Simulation summary

Task: estimate the r2SCAN on r2SCAN+rVV10 geometries result for 2H-MoS2 (P63/mmc) with Zr on 12.5% of the Mo sites (2.3×10²¹ cm⁻³) (bulk layered crystal, periodic array of neutral dopants, at the undoped r2SCAN+rVV10 lattice, no spin-orbit coupling) (remark: not checked against measurements).
Answer: energy of the conduction valley at K relative to the band edge (undoped host) 0.064 eV